First-principles data

crystal  symmetry  case  functional  highest power factor over relaxation time (300 K) [×10¹⁰ W/(m K² s)]  highest power factor over relaxation time (600 K) [×10¹⁰ W/(m K² s)]  highest power factor over relaxation time (900 K) [×10¹⁰ W/(m K² s)]
CuNb13O33  C2/m, no. 12  n-type carriers  HSE06 with spin–orbit coupling  5.2  7.5  9.7